First-principles data

According to r2SCAN+rVV10, a neutral selenium antisite on the molybdenum site (Se(Mo)) (site 2 of 3) in hexagonal Mo₂S₃Se (P6̄m2, No. 187) (36 atoms per supercell) has a mean radial displacement of the defect's first coordination shell (positive outward) of 0.129 Å and a maximum host-atom displacement of 0.170 Å.

According to DFT-PBEsol, a neutral magnesium antisite on the barium site (Mg(Ba)) in rhombohedral BaMgAgGa (R3m, No. 160) (32 atoms per supercell) has a mean radial displacement of the defect's first coordination shell (positive outward) of -0.104 Å and a maximum host-atom displacement of 0.584 Å.

According to DFT-r2SCAN, a neutral Ti-on-Al antisite in Ti3Mo3Al2 (R32) (32-atom cell) has a mean radial displacement of the defect's first coordination shell (positive outward) of 0.007 Å and a maximum host-atom displacement of 0.047 Å.

At the DFT-r2SCAN level, a neutral manganese antisite on the aluminum site (Mn(Al)) in orthorhombic ScMnAl (Imma, No. 74) (36 atoms per supercell) shows a mean radial displacement of the defect's first coordination shell (positive outward) of -0.023 Å and a maximum host-atom displacement of 0.061 Å.